Relaxed structures from a DFT study of these cases:
- the etch step (*Ge)(*GeH)2GeH + Br2(g) → (*Ge)(*GeH)GeHBr + *GeHBr (Br2 breaking the Ge-Ge chain bond) on Ge(110), with one H on each top Ge atom
- the etch step Br2(g) → Br (on a further Ge) + Br (on the site's own Ge), with the surface's Ge-Ge and Ge-Ge parted, and Ge-H formed (the first reaction of Br2 near the Ge-Ge chain bond of (*Ge)(*GeH)2GeH) on Ge(110), with one H on each top Ge atom

They can include metastable forms, forms that only their symmetry keeps from distorting, and reference structures, such as a clean host or a free molecule. Many lattices were held, and may come from another functional. Learned potentials proposed many of the starting structures, and made any amorphous part.

A slab (2 Br, 60 Ge and 24 H atoms), relaxed in r2SCAN+rVV10 with the first 24 atoms held:
86
Lattice="11.9997 0 0 0 11.3135 0 0 0 25" pbc="T T F"
H 2 0.518 6
H 6 0.518 6
H 10 0.518 6
H 0 3.724 6
H 4 3.724 6
H 8 3.724 6
H 2 6.175 6
H 6 6.175 6
H 10 6.175 6
H 0 9.381 6
H 4 9.381 6
H 8 9.381 6
Ge 2 1.414 7.253
Ge 6 1.414 7.253
Ge 10 1.414 7.253
Ge 0 2.828 7.253
Ge 4 2.828 7.253
Ge 8 2.828 7.253
Ge 2 7.071 7.253
Ge 6 7.071 7.253
Ge 10 7.071 7.253
Ge 0 8.485 7.253
Ge 4 8.485 7.253
Ge 8 8.485 7.253
Ge 2.008 0.003 9.233
Ge 6.001 0.004 9.249
Ge 4.004 4.242 9.244
Ge 7.999 4.241 9.247
Ge 11.994 4.239 9.233
Ge 1.994 5.646 9.229
Ge 6.003 5.655 9.237
Ge 10 5.659 9.236
Ge 0.008 9.908 9.233
Ge 4.002 9.897 9.235
Ge 7.997 9.9 9.241
Ge 9.997 11.312 9.241
Ge 2.004 1.415 11.227
Ge 9.999 1.407 11.245
Ge -0.001 2.821 11.223
Ge 4.005 2.83 11.248
Ge 1.991 7.043 11.23
Ge 6.004 7.063 11.234
Ge 10.019 7.103 11.208
Ge 0.017 8.507 11.232
Ge 3.987 8.452 11.207
Ge 8 8.49 11.238
Ge 6.001 1.412 11.262
Ge 8.003 2.825 11.254
Ge 2.018 0.01 13.218
Ge 11.986 4.222 13.216
Ge 8.003 4.301 13.21
Ge 1.993 5.622 13.229
Ge 10.027 5.693 13.188
Ge 0.011 9.924 13.233
Ge 3.976 9.855 13.192
Ge 5.998 11.25 13.221
Ge 9.976 11.307 13.245
Ge 4.027 4.24 13.251
Ge 5.997 5.686 13.257
Ge 8.005 9.865 13.263
Ge 2 1.45 15.185
Ge 11.998 2.779 15.181
Ge 1.983 7.052 15.191
Ge 5.983 7.116 15.229
Ge 10.038 7.097 15.183
Ge 3.964 8.446 15.181
Ge 8.024 8.434 15.234
Ge 0.02 8.488 15.191
Ge 10.018 1.358 15.267
Ge 3.975 2.874 15.273
Ge 5.392 0.895 15.391
Ge 8.601 3.338 15.378
H 9.701 4.328 15.8
H 4.291 11.216 15.804
H 1.977 0.548 16.444
H 0.018 3.682 16.439
H 10.056 0.481 16.533
H 3.932 3.75 16.532
H 1.969 6.164 16.459
H 5.915 6.247 16.496
H 10.095 6.249 16.472
H 3.905 9.292 16.472
H 8.09 9.301 16.502
H 0.035 9.374 16.46
Br 7.137 3.841 17.135
Br 6.849 0.387 17.153

A slab (2 Br, 60 Ge and 24 H atoms), relaxed in r2SCAN+rVV10 with the first 24 atoms held:
86
Lattice="11.9997 0 0 0 11.3135 0 0 0 27.5" pbc="T T F"
H 2 0.518 6
H 6 0.518 6
H 10 0.518 6
H 0 3.724 6
H 4 3.724 6
H 8 3.724 6
H 2 6.175 6
H 6 6.175 6
H 10 6.175 6
H 0 9.381 6
H 4 9.381 6
H 8 9.381 6
Ge 2 1.414 7.253
Ge 6 1.414 7.253
Ge 10 1.414 7.253
Ge 0 2.828 7.253
Ge 4 2.828 7.253
Ge 8 2.828 7.253
Ge 2 7.071 7.253
Ge 6 7.071 7.253
Ge 10 7.071 7.253
Ge 0 8.485 7.253
Ge 4 8.485 7.253
Ge 8 8.485 7.253
Ge 1.998 0.002 9.239
Ge 10.002 0.001 9.239
Ge 0 4.244 9.238
Ge 4 4.243 9.237
Ge 8.001 4.243 9.237
Ge 2 5.657 9.238
Ge 6 5.655 9.238
Ge 10 5.657 9.238
Ge 0 9.899 9.237
Ge 3.996 9.899 9.237
Ge 8.004 9.899 9.238
Ge 6 11.306 9.234
Ge 1.997 1.41 11.237
Ge 5.999 1.42 11.221
Ge 10.002 1.411 11.236
Ge -0.001 2.833 11.237
Ge 3.994 2.832 11.236
Ge 8.004 2.832 11.236
Ge 1.995 7.061 11.24
Ge 6 7.06 11.239
Ge 10.004 7.061 11.241
Ge 0 8.486 11.233
Ge 3.998 8.476 11.227
Ge 8.002 8.477 11.228
Ge -0.001 4.234 13.246
Ge 3.997 4.235 13.241
Ge 8.001 4.236 13.243
Ge 5.999 5.65 13.243
Ge 1.998 5.653 13.244
Ge 10.001 5.653 13.245
Ge -0.001 9.89 13.236
Ge 3.989 9.883 13.227
Ge 8.008 9.884 13.228
Ge 1.997 11.311 13.234
Ge 5.998 11.279 13.192
Ge 10.001 11.31 13.232
Ge 5.999 1.433 15.136
Ge 2 1.413 15.222
Ge 10.001 1.411 15.22
Ge 0 2.801 15.223
Ge 3.995 2.801 15.216
Ge 8.006 2.798 15.218
Ge 2.002 7.084 15.222
Ge 5.998 7.08 15.219
Ge 9.997 7.085 15.223
Ge 0 8.469 15.221
Ge 4.002 8.471 15.216
Ge 7.995 8.47 15.215
H 6.002 0.438 16.372
H 2.008 0.502 16.473
H 9.997 0.497 16.469
H 4.045 3.688 16.473
H 7.957 3.679 16.479
H 11.998 3.703 16.481
H 2.007 6.176 16.476
H 5.999 6.175 16.476
H 9.992 6.177 16.477
H 0.001 9.383 16.47
H 4.006 9.386 16.464
H 7.99 9.386 16.463
Br 5.841 1.236 18.314
Br 5.672 2.033 20.53

A slab (2 Br, 60 Ge and 24 H atoms), relaxed in r2SCAN+rVV10 with the first 24 atoms held:
86
Lattice="11.9997 0 0 0 11.3135 0 0 0 27.5" pbc="T T F"
H 2 0.518 6
H 6 0.518 6
H 10 0.518 6
H 0 3.724 6
H 4 3.724 6
H 8 3.724 6
H 2 6.175 6
H 6 6.175 6
H 10 6.175 6
H 0 9.381 6
H 4 9.381 6
H 8 9.381 6
Ge 2 1.414 7.253
Ge 6 1.414 7.253
Ge 10 1.414 7.253
Ge 0 2.828 7.253
Ge 4 2.828 7.253
Ge 8 2.828 7.253
Ge 2 7.071 7.253
Ge 6 7.071 7.253
Ge 10 7.071 7.253
Ge 0 8.485 7.253
Ge 4 8.485 7.253
Ge 8 8.485 7.253
Ge 2.004 0.006 9.241
Ge 9.996 0.006 9.241
Ge 0.001 4.241 9.238
Ge 4.005 4.241 9.239
Ge 7.997 4.242 9.239
Ge 2.001 5.658 9.241
Ge 6.001 5.658 9.237
Ge 10 5.658 9.241
Ge 0.001 9.91 9.236
Ge 3.993 9.892 9.247
Ge 8.007 9.892 9.247
Ge 6 11.291 9.213
Ge 2.007 1.414 11.244
Ge 5.999 1.443 11.173
Ge 9.992 1.414 11.244
Ge 0 2.828 11.24
Ge 1.991 7.074 11.237
Ge 10.011 7.074 11.236
Ge 4.029 8.443 11.221
Ge 7.973 8.444 11.221
Ge 0.001 8.503 11.232
Ge 3.995 2.852 11.26
Ge 8.003 2.852 11.26
Ge 6.002 6.985 11.282
Ge 6.001 11.121 12.99
Ge 0.001 4.246 13.232
Ge 4.116 4.361 13.197
Ge 7.886 4.361 13.196
Ge 2.018 5.643 13.22
Ge 9.983 5.644 13.219
Ge 2.012 11.303 13.239
Ge 9.989 11.303 13.239
Ge 3.965 9.808 13.273
Ge 8.036 9.808 13.274
Ge 0.001 9.889 13.254
Ge 6.001 5.953 13.521
H 5.997 0.872 14.318
Ge 2.005 1.418 15.217
Ge 9.994 1.419 15.219
Ge 0 2.803 15.202
Ge 3.848 3.006 15.219
Ge 8.151 3.005 15.218
Ge 2.002 7.043 15.215
Ge 9.999 7.042 15.215
Ge 0 8.435 15.215
Ge 3.911 8.547 15.381
Ge 8.087 8.544 15.382
Ge 6 1.929 15.62
Ge 5.998 7.579 16.217
H 3.71 3.93 16.446
H 8.287 3.927 16.448
H 3.51 9.615 16.429
H 8.487 9.611 16.431
H 2.05 0.558 16.499
H 9.952 0.557 16.5
H 0.002 3.691 16.47
H 1.962 6.134 16.467
H 5.991 6.061 16.457
H 10.043 6.131 16.465
H 0.001 9.343 16.47
Br 6.005 0.307 17.271
Br 6.002 8.276 18.516

A slab (2 Br, 60 Ge and 24 H atoms), relaxed in r2SCAN+rVV10 with the first 24 atoms held:
86
Lattice="11.9997 0 0 0 11.3135 0 0 0 27.5" pbc="T T F"
H 2 0.518 6
H 6 0.518 6
H 10 0.518 6
H 0 3.724 6
H 4 3.724 6
H 8 3.724 6
H 2 6.175 6
H 6 6.175 6
H 10 6.175 6
H 0 9.381 6
H 4 9.381 6
H 8 9.381 6
Ge 2 1.414 7.253
Ge 6 1.414 7.253
Ge 10 1.414 7.253
Ge 0 2.828 7.253
Ge 4 2.828 7.253
Ge 8 2.828 7.253
Ge 2 7.071 7.253
Ge 6 7.071 7.253
Ge 10 7.071 7.253
Ge 0 8.485 7.253
Ge 4 8.485 7.253
Ge 8 8.485 7.253
Ge 1.999 0.001 9.238
Ge 10.001 0.001 9.239
Ge 3.997 4.245 9.235
Ge 7.997 4.243 9.236
Ge 11.996 4.244 9.236
Ge 1.996 5.658 9.238
Ge 5.997 5.657 9.238
Ge 9.997 5.657 9.238
Ge 0 9.901 9.237
Ge 3.998 9.9 9.236
Ge 8.003 9.901 9.236
Ge 6 11.309 9.234
Ge 1.998 1.41 11.236
Ge 6 1.413 11.227
Ge 10.002 1.41 11.238
Ge 0 2.831 11.233
Ge 3.997 2.828 11.229
Ge 8.001 2.828 11.232
Ge 1.996 7.071 11.234
Ge 6 7.07 11.235
Ge 10 7.069 11.234
Ge 3.998 8.485 11.232
Ge 8.001 8.487 11.232
Ge 11.997 8.491 11.236
Ge 1.998 0.001 13.238
Ge 10.001 0.002 13.241
Ge 0.003 4.238 13.235
Ge 8.003 4.241 13.227
Ge 3.999 4.252 13.219
Ge 1.996 5.666 13.238
Ge 6.005 5.661 13.236
Ge 10.005 5.655 13.23
Ge -0.001 9.894 13.244
Ge 3.991 9.889 13.238
Ge 8.01 9.886 13.241
Ge 6 11.288 13.213
Ge 5.987 1.479 15.133
Ge 1.989 1.428 15.219
Ge 9.996 1.42 15.229
Ge 3.972 2.834 15.204
Ge 8.008 2.822 15.214
Ge 11.989 2.818 15.22
Ge 2.008 7.087 15.222
Ge 6.009 7.084 15.22
Ge 10.007 7.071 15.214
Ge 0.002 8.466 15.225
Ge 4.01 8.472 15.224
Ge 8.014 8.46 15.221
H 5.924 0.528 16.416
H 2.009 0.529 16.479
H 9.996 0.518 16.485
H 4.01 3.724 16.461
H 7.968 3.725 16.46
H 11.996 3.725 16.474
H 2.009 6.172 16.472
H 6.002 6.172 16.471
H 10.007 6.159 16.466
H 4.011 9.388 16.472
H 8.028 9.364 16.473
H 11.994 9.373 16.479
Br 6.908 0.263 18.1
Br 8.004 10.99 20.134

A slab (2 Br, 60 Ge and 24 H atoms), relaxed in r2SCAN+rVV10 with the first 24 atoms held:
86
Lattice="11.9997 0 0 0 11.3135 0 0 0 27.5" pbc="T T F"
H 2 0.518 6
H 6 0.518 6
H 10 0.518 6
H 0 3.724 6
H 4 3.724 6
H 8 3.724 6
H 2 6.175 6
H 6 6.175 6
H 10 6.175 6
H 0 9.381 6
H 4 9.381 6
H 8 9.381 6
Ge 2 1.414 7.253
Ge 6 1.414 7.253
Ge 10 1.414 7.253
Ge 0 2.828 7.253
Ge 4 2.828 7.253
Ge 8 2.828 7.253
Ge 2 7.071 7.253
Ge 6 7.071 7.253
Ge 10 7.071 7.253
Ge 0 8.485 7.253
Ge 4 8.485 7.253
Ge 8 8.485 7.253
Ge 2 0 9.238
Ge 10.001 0.001 9.239
Ge 3.996 4.244 9.237
Ge 7.996 4.243 9.236
Ge 11.996 4.245 9.237
Ge 1.997 5.659 9.239
Ge 5.996 5.657 9.238
Ge 9.997 5.657 9.238
Ge 0.001 9.901 9.237
Ge 4 9.9 9.235
Ge 8.002 9.901 9.236
Ge 6.001 11.312 9.235
Ge 2.002 1.412 11.234
Ge 6.001 1.41 11.231
Ge 10.001 1.413 11.236
Ge 0.002 2.831 11.233
Ge 4.002 2.83 11.23
Ge 8 2.829 11.231
Ge 2.001 7.07 11.237
Ge 6.002 7.069 11.235
Ge 10.002 7.068 11.235
Ge 0.001 8.487 11.235
Ge 4.002 8.487 11.232
Ge 8.002 8.488 11.233
Ge 2.003 -0.001 13.232
Ge 6.002 0.002 13.229
Ge 10 0.002 13.238
Ge 0.006 4.239 13.236
Ge 4.004 4.235 13.231
Ge 8.001 4.241 13.23
Ge 2.006 5.657 13.237
Ge 6.001 5.657 13.234
Ge 10.004 5.654 13.232
Ge 0 9.899 13.236
Ge 4.003 9.897 13.232
Ge 8.001 9.898 13.235
Ge 2.008 1.426 15.212
Ge 6.006 1.425 15.207
Ge 10 1.432 15.218
Ge 0.007 2.813 15.217
Ge 4.007 2.812 15.212
Ge 7.999 2.816 15.208
Ge 2.005 7.085 15.218
Ge 6.002 7.083 15.215
Ge 10.003 7.08 15.213
Ge 0.003 8.47 15.215
Ge 4.004 8.475 15.217
Ge 8.004 8.468 15.213
H 6.017 0.503 16.442
H 4.003 3.731 16.449
H 2.009 0.516 16.469
H 9.991 0.528 16.478
H 0.013 3.715 16.476
H 7.994 3.721 16.46
H 2.008 6.179 16.475
H 5.999 6.173 16.471
H 10.003 6.173 16.47
H 0.001 9.374 16.475
H 4.007 9.384 16.474
H 8.006 9.369 16.474
Br 4.065 1.415 18.885
Br 5.935 2.737 18.948

A slab (2 Br, 60 Ge and 24 H atoms), relaxed in r2SCAN+rVV10 with the first 24 atoms held:
86
Lattice="11.9997 0 0 0 11.3135 0 0 0 27.5" pbc="T T F"
H 2 0.518 6
H 6 0.518 6
H 10 0.518 6
H 0 3.724 6
H 4 3.724 6
H 8 3.724 6
H 2 6.175 6
H 6 6.175 6
H 10 6.175 6
H 0 9.381 6
H 4 9.381 6
H 8 9.381 6
Ge 2 1.414 7.253
Ge 6 1.414 7.253
Ge 10 1.414 7.253
Ge 0 2.828 7.253
Ge 4 2.828 7.253
Ge 8 2.828 7.253
Ge 2 7.071 7.253
Ge 6 7.071 7.253
Ge 10 7.071 7.253
Ge 0 8.485 7.253
Ge 4 8.485 7.253
Ge 8 8.485 7.253
Ge 1.999 0.001 9.239
Ge 10 0 9.238
Ge 3.996 4.244 9.236
Ge 7.997 4.244 9.235
Ge 11.997 4.244 9.237
Ge 1.997 5.658 9.239
Ge 5.997 5.657 9.238
Ge 9.997 5.657 9.238
Ge 0 9.9 9.237
Ge 3.998 9.901 9.236
Ge 8.001 9.901 9.236
Ge 6 11.312 9.236
Ge 2 1.409 11.238
Ge 6 1.41 11.229
Ge 10 1.409 11.236
Ge 0 2.828 11.233
Ge 3.999 2.827 11.23
Ge 8 2.827 11.227
Ge 2 7.069 11.236
Ge 6 7.069 11.234
Ge 10 7.067 11.236
Ge 0 8.488 11.235
Ge 4 8.487 11.233
Ge 8.001 8.487 11.232
Ge 6.003 0.005 13.231
Ge 0.001 4.237 13.235
Ge 4.001 4.237 13.229
Ge 7.999 4.233 13.227
Ge 2.001 5.655 13.233
Ge 6.001 5.653 13.231
Ge 9.999 5.652 13.233
Ge 0.001 9.896 13.238
Ge 4.005 9.897 13.235
Ge 8 9.896 13.234
Ge 2.004 11.311 13.24
Ge 10 11.312 13.237
Ge 2.007 1.428 15.219
Ge 6.005 1.427 15.212
Ge 9.999 1.428 15.218
Ge 0.003 2.811 15.217
Ge 4.007 2.813 15.209
Ge 8.002 2.817 15.212
Ge 2.005 7.081 15.214
Ge 6.002 7.077 15.213
Ge 10.001 7.078 15.214
Ge 0.002 8.465 15.216
Ge 4.005 8.469 15.214
Ge 8.002 8.465 15.213
H 6 0.501 16.444
H 8.006 3.743 16.443
H 2.015 0.526 16.48
H 9.995 0.519 16.475
H -0.001 3.716 16.475
H 4.006 3.723 16.459
H 2.008 6.174 16.471
H 5.999 6.168 16.469
H 10.002 6.173 16.472
H 0.001 9.369 16.475
H 4.006 9.372 16.474
H 8.001 9.37 16.472
Br 5.964 2.796 18.836
Br 7.88 1.553 19.025

A slab (2 Br, 60 Ge and 24 H atoms), relaxed in r2SCAN+rVV10 with the first 24 atoms held:
86
Lattice="11.9997 0 0 0 11.3135 0 0 0 25" pbc="T T F"
H 2 0.518 6
H 6 0.518 6
H 10 0.518 6
H 0 3.724 6
H 4 3.724 6
H 8 3.724 6
H 2 6.175 6
H 6 6.175 6
H 10 6.175 6
H 0 9.381 6
H 4 9.381 6
H 8 9.381 6
Ge 2 1.414 7.253
Ge 6 1.414 7.253
Ge 10 1.414 7.253
Ge 0 2.828 7.253
Ge 4 2.828 7.253
Ge 8 2.828 7.253
Ge 2 7.071 7.253
Ge 6 7.071 7.253
Ge 10 7.071 7.253
Ge 0 8.485 7.253
Ge 4 8.485 7.253
Ge 8 8.485 7.253
Ge 2.01 0.006 9.235
Ge 4.006 4.235 9.246
Ge 7.995 4.241 9.238
Ge 11.995 4.236 9.233
Ge 1.997 5.64 9.228
Ge 5.997 5.659 9.241
Ge 9.999 5.658 9.236
Ge 0.012 9.912 9.226
Ge 4.003 9.901 9.238
Ge 7.995 9.901 9.241
Ge 9.998 11.307 9.234
Ge 6.004 0.011 9.264
Ge 2.007 1.406 11.242
Ge 9.996 1.396 11.234
Ge 4.005 2.82 11.25
Ge 8.013 2.832 11.242
Ge 11.997 2.811 11.22
Ge 1.991 7.039 11.225
Ge 5.987 7.073 11.237
Ge 10.018 7.119 11.197
Ge 0.022 8.506 11.216
Ge 3.971 8.466 11.217
Ge 7.99 8.493 11.241
Ge 6.006 1.408 11.3
Ge 11.992 4.238 13.194
Ge 8.082 4.366 13.151
Ge 2.009 5.615 13.221
Ge 6.017 5.666 13.237
Ge 10.075 5.744 13.188
Ge 3.956 9.837 13.233
Ge 0.013 9.91 13.221
Ge 9.983 11.287 13.227
Ge 1.997 0.022 13.258
Ge 4.037 4.219 13.254
Ge 7.999 9.85 13.282
Ge 5.977 11.231 13.277
H 6.727 2.374 15.102
Ge 8.14 2.965 15.109
Ge 9.971 1.401 15.201
Ge 1.882 1.488 15.223
Ge 11.902 2.856 15.189
Ge 1.977 7.027 15.194
Ge 6.002 7.051 15.236
Ge 10.061 7.098 15.214
Ge 3.978 8.386 15.209
Ge 0.036 8.495 15.193
Ge 3.899 2.843 15.273
Ge 8.02 8.414 15.263
Ge 5.264 0.836 15.449
H 4.173 11.139 15.858
H 11.893 3.763 16.44
H 10.171 6.167 16.435
H 0.078 9.401 16.448
H 1.854 0.592 16.485
H 9.923 0.569 16.499
H 3.974 3.722 16.531
H 1.931 6.123 16.45
H 5.941 6.134 16.475
H 3.932 9.216 16.511
H 8.033 9.326 16.507
Br 8.18 4.182 17.104
Br 6.633 0.559 17.336
